When the complex of substitutional Ti_Al with off-centre F_Al in Al (aluminium) [Fm-3m, no. 225] (108-site supercell, pair separation 3.52 Å, lattice-site separation 3.99 Å, 2 common host neighbors, F coordinated by 3 Al) is calculated with PBEsol on rescaled r2SCAN geometries (remark: the same calculation in r2SCAN missed its lab check on indium's pairs in Cu and Ag; may include binding to the vacancy beside F; the interaction reaches far, so further shells and periodic images may matter; may not be converged with the k-mesh), the binding energy of the complex (positive if association is favoured) is 0.101 eV.

We ran r2SCAN+rVV10 on a wurtzite Al0.67Sc0.33N(0001) film sandwiched between Ti-terminated TiN(111) electrodes under short-circuit conditions (8 cation planes thick, ordered alloy with zigzag chains of the minority cation, rock-salt TiN strained to the film, abrupt single-domain model, Nb replacing the metal in the electrode's first plane at the top interface, P pointing away from the top interface) (remark: not checked against measurements; the electrode is strained by up to 5.6%) and found that its out-of-plane electric field in the film (negative when opposite to the polarization) is 5.9 MV/cm.

We ran r²SCAN on an additional C atom in a-Ta2N (in one cell, at the highest saddle of the easiest endless path, with nearby atoms Ta 2.01, Ta 2.02, Ta 2.21, Ta 2.25, Ta 2.51 Å away, without zero-point energy) (remark: not checked against measurements; a most stable site has a host atom moved to another place, and a lower one may have been missed; for H in metallic glasses such barriers are mostly above the measured ones; a learned potential made the glass) and found that its diffusivity activation energy (Ea) is 2.75 eV.

We ran HSE06 on Be on C's site next to N on C's site in C [Fd-3m] (charge +1, spin 1, about C3v symmetry, nucleus: Be with 1 N at 1.59 Å and 3 C at 1.71 Å, part of the defect, 1.71 Å from the atom with the most spin) and found that its PAW-sphere p spin population of the atom is 0.193 electrons.

When Ni dissolved interstitially in a-SiCN:H with 39% H (charge state 0, ground-state site in each structural model, averaged over models) is calculated with r²SCAN (remark: not checked against measurements; the glass is a bond-switching model), the insertion energy relative to bulk Ni is 1.31 eV.

When the (Si_Zr + Ge_Zr) complex in monoclinic zirconium(IV) oxide [P2_1/c, no. 14] (charge +1, spin 1/2, about C1 symmetry, nucleus: O with 3 Zr at 2.03 to 2.21 Å, 2.79 Å from the atom with the most spin) is calculated with HSE06, the ¹⁷O hyperfine coupling (Axx + Ayy + Azz)/3 is -4.41 MHz, the ¹⁷O dipolar hyperfine coupling T (A∥ = a_iso + 2T) is -4.30 MHz, the e²qQ/h for ¹⁷O is -0.55 MHz, the asymmetry parameter η is 0.40, the net spin within the atom's Voronoi cell is 0.024 electrons and the s contribution to the site's PAW-sphere spin magnetisation is 0.001 electrons.

When SiH3SiH2* on Rh(111) bearing 2.5 pre-adsorbed N,N′-dimethylacetamidinate (Me-amd) ligands per nm² (1.57 nm² cell, Me-amd: N,N'-dimethylacetamidinate) is calculated with RPBE//rev-vdW-DF2 (remark: the same calculation in rev-vdW-DF2 missed its lab check on clean surfaces; an adsorbate has partly split), the E_f (vs. SiH4(g), H2(g)) is -1.93 eV.

When an O atom (neighbours In at 2.02 Å (which has 5 O), In at 2.09 Å (5 O), In at 2.10 Å (3 O); 2.88 Å from the defect) at an O vacancy (charge 0; the missing O was bonded to 1 In and 2 Zn; nearest metals In at 1.7 Å, Zn at 1.7 Å, Zn at 2.6 Å, In at 3.5 Å and In at 3.6 Å) in a-In-Zn-O (cation ratio In:Zn = 5:1) is calculated with r2SCAN with half a core hole (remark: such values missed their lab check; a learned potential made the glass), the O K-edge absorption onset shift relative to the same atom without the defect is -0.12 eV and the shift in the center of gravity of the O K-edge absorption relative to the same atom without the defect is -0.20 eV.

When platinum interstitial migration in TiB2 (titanium diboride) [P6/mmm, no. 191] is calculated with optB86b-vdW on r2SCAN geometries (remark: not checked against measurements; may not be converged with the cell's size), the highest saddle-point energy along the Pt diffusion path relative to bulk Pt is 11.81 eV.

When the band of the umbrella of CH3 bonded to C (2 modes per cell) at the reacting site after the step O-H* + GaEt3 → O-GaEt2* + C2H6 on hydroxylated m-HfO2(-111) surface (OH coverage: 2.3 nm⁻² terminal, 2.3 nm⁻² bridging) (1.3 nm² supercell) is calculated with PBEsol (remark: such values missed their lab check in r2SCAN+rVV10; the product may have lower forms), the intensity-weighted band centre (harmonic) is 1332 cm^-1.

We ran DD-PBE0 on HSE06 geometries on the (Mg_Al + Mg_Al) complex in 2H-aluminium nitride (charge 0, spin 1, about Cs symmetry, nucleus: Al with 4 N at 1.87 to 1.91 Å, 2.93 Å from the atom with the most spin) and found that its e²qQ/h of ²⁷Al is 5.03 MHz and its net spin within the atom's Voronoi cell is -0.005 electrons.

We ran PBEsol on calcium interstitial migration in cuprite red copper oxide (path: the lowest for long-range travel, charge +2) (remark: not checked against measurements) and found that its diffusion energy barrier is 0.18 eV.

We ran LAK ΔSCF on r2SCAN geometries on an In atom (neighbours O at 2.09, 2.18, 2.21, 2.34 and 2.43 Å; H at 1.74 Å; nearest metal Ga at 3.11 Å; 1.74 Å from the defect) at interstitial H (charge -1; as H on metal; nearest metals In at 1.7 Å, In at 2.1 Å, In at 2.9 Å, Ga at 3.0 Å and In at 3.6 Å) in a-In-Ga-O (cation ratio In:Ga = 3:1) (remark: not checked against measurements; a learned potential made the glass; usually not the lowest form at this charge; includes a lasting rearrangement of the glass; without the cell's charged background, about 0.2 eV higher per unit of positive charge) and found that its XPS chemical shift ΔEb of the In 3d level relative to its mean in the defect-free film is -0.10 eV.

We ran HSE06-D3(BJ)//r2SCAN+rVV10 on the etch step *NH + HBr(g) → Br (held as an anion, near the surface but with no covalent bond to it) + *NH-H (HBr splitting its H-Br bond) on slab of GaN(10-10) with one NH2 adsorbed at each top-layer Ga site and one H at each top-layer N site (0.99 nm² supercell) (remark: the saddle covers only a later part of the step; the saddle may be that of another motion) and found that its calculated HOMO–LUMO gap of the thin slab at the transition state, including surface states is 3.32 eV.

We ran RPBE on a single Pd adatom at a type-A step edge (square microfacet) of Ni(111) (remark: the same calculation in r2SCAN+rVV10 missed its lab check on metal adatoms) and found that its adatom adsorption energy at the lower step edge, referenced to the isolated atom (negative if bound) is -3.381 eV.

We ran r2SCAN on HSE06 geometries on Sn on Si's site next to Sn on Si's site in alpha-quartz SiO2 [P3221] (charge -1, spin 1/2, about C1 symmetry, nucleus: O with 1 Si at 1.59 Å and 1 Sn at 1.95 Å, 3.35 Å from the atom with the most spin) (remark: a lower, rearranged state exists) and found that its e²qQ/h for ¹⁷O is -4.74 MHz and its net spin within the atom's Voronoi cell is 0.027 electrons.

When Hf on Al's site next to Hf on Al's site in θ-Al2O3 [C2/m] (charge +1, spin 1/2, on the Al site with 6 O at a mean 1.93 Å and the Al site with 6 O at a mean 1.93 Å, about Cs symmetry, nucleus: O with 2 Al at 1.79 to 1.94 Å and 2 Hf at 2.15 to 2.16 Å, 2.15 Å from the atom with the most spin) is calculated with r2SCAN on HSE06 geometries, the e²qQ/h for ¹⁷O is -1.69 MHz and the net spin within the atom's Voronoi cell is 0.066 electrons.

We ran PBEsol ΔSCF on r2SCAN+rVV10 geometries on a C atom (bonded to H, 2 C and Co; one of 5 alike) of intact adsorbed CoCp2 on bare (010) surface of NiSi (space group Pnma, b < a and b < c) (adsorbed at an areal density of 0.89/nm²) (remark: its lab check passed, but had no case like this; the thin slab distorts; the surface is metastable, as it has a lower form; partly dissociated, with a bond stretched by over 18%; a bond of the surface opens) and found that its BE(C 1s) relative to the Fermi edge with single-line experimental calibration is 284.68 eV.

We ran HSE06 on r2SCAN geometries on an O atom (bonded to 3 Ga; 3.95 Å from the defect) at interstitial H (charge +1; as a hydroxyl; nearest metals Ga at 2.4 Å, Ga at 2.4 Å, Ga at 2.8 Å, Ga at 3.0 Å and Ga at 3.1 Å) in amorphous Ga-Zn oxide (Ga:Zn = 5:1) (remark: such values missed their lab check; a learned potential made the glass) and found that its ¹⁷O C_Q is 5.63 MHz.

We ran HSE06 on the (Va_B + Si_B) complex in zinc-blende boron monoarsenide (lowest formation energy configuration for each q) (remark: the spin is unsure; not checked against measurements) and found that its formation energy change ΔE_form of the defect in charge state 0 for a -1.5% hydrostatic change in cell volume is 150 meV, its formation energy change ΔE_form of the defect in charge state 0 for a +1.5% hydrostatic change in cell volume is -155 meV, its formation energy shift for q = 0 under -2% in-plane biaxial strain on (001), energetically preferred orientation is 66 meV, its formation energy shift for q = 0 under +2% in-plane biaxial strain on (001), energetically preferred orientation is -429 meV, its formation enthalpy change of the defect in charge state 0 with uniaxial loading along [110] to -1% strain, preferred orientation is 23 meV and its formation enthalpy change of the defect in charge state 0 with uniaxial loading along [110] to +1% strain, preferred orientation is -119 meV.

When Ar_i in trigonal yttrium oxide fluoride (chemical potentials referenced to the elemental phases) is calculated with rev-vdW-DF2 with HSE06 band edges (remark: a lower state may be missing; not checked against measurements), the energy of defect formation with the Fermi level at the gap centre is 4.42 eV and the favoured charge state with the Fermi energy at the middle of the band gap is 0.00 e.

We ran r2SCAN+rVV10//rev-vdW-DF2 on the reaction Ni(tmeda)* → Ni* + tmeda* on Si-terminated NiSi2(111) precovered with 5.2 Cl per nm² (1.15 nm² cell, tmeda: tetramethylethylenediamine) (remark: the same calculation in rev-vdW-DF2 missed its lab check on clean surfaces' barriers) and found that its Ea from the adsorbed reactant is 0.90 eV, its reverse Ea relative to isolated adsorbed products is 0.86 eV and its ΔΔE_TS (covered − clean, each vs. gas phase) is 0.33 eV.

When Au_Ti in rutile titanium(IV) oxide [P4_2/mnm, no. 136] (spin magnetic moments of 1 and 0 μB in charge states -2 and -3, respectively, metastable in charge state -2) is calculated with HISS (remark: depends on the cell's size; a lower state was found; such barriers missed their lab check, and real ones can be far lower), the classical electron-capture energy barrier from the crossing of the configuration-coordinate curves, initial charge -2 is 0.00 eV and the Marcus electron-capture barrier, q = -2 is 0.00 eV.

When an In atom (bonded to 5 O; 4.00 Å from the defect) at interstitial H (charge -1; as a hydroxyl; nearest metals In at 2.6 Å, In at 2.6 Å, In at 2.7 Å, In at 2.8 Å and In at 3.1 Å) in amorphous phase of In-Ga-Zn-O with 10:1:1 cation stoichiometry is calculated with r²SCAN (remark: not checked against measurements; a learned potential made the glass; it may ionize in a larger cell; metals trap two of the electrons, and in HSE06 such forms are almost never as stable as charge +1; without the cell's charged background, about 0.2 eV higher per unit of positive charge; with the core hole its sign may differ), the In 1s binding energy shift in the initial-state approximation, relative to the In mean in the pristine film is 0.32 eV and the In 1s binding energy shift in the initial-state approximation, relative to the same atom without the defect is -0.01 eV.